cubic diamond (C), Au on a lattice site, charge +2, spin 1/2, about C3v symmetry, nucleus: C with 3 C at 1.50 Å and 1 Au at 1.89 Å, with the most spin by HSE06 hybrid DFT → isotropic ¹³C hyperfine coupling a 67.3 MHz, axial ¹³C hyperfine coupling b (A∥ = a + 2b) 52.0 MHz, net spin on the atom (in its Voronoi cell) 0.412 electrons, net s spin on the atom (in its PAW sphere) 0.018 electrons, net p spin on the atom (in its PAW sphere) 0.279 electrons
4H-SiC, Be at the C position, 4H polytype, charge +3, spin 1/2, on the quasi-cubic site of C, about C1 symmetry, nucleus: C with 4 Si at 1.85 to 1.89 Å, 1.85 Å from the atom with the most spin by PBEsol on HSE06 geometries → isotropic ¹³C hyperfine coupling a 15.4 MHz, axial ¹³C hyperfine coupling b (A∥ = a + 2b) 3.71 MHz, net spin on the atom (in its Voronoi cell) 0.040 electrons